Calculated properties

cubic diamond (carbon), (001) plane strained biaxially by +2.4%
functional: vdW-DF-cx
remark: without LO-TO splitting
maximum zone-center phonon frequency (no LO-TO splitting): 1259 cm⁻¹
lab value: unstrained C (diamond, Fd-3m): highest zone-centre phonon 1332 cm⁻¹ (single crystal, T2g, Raman)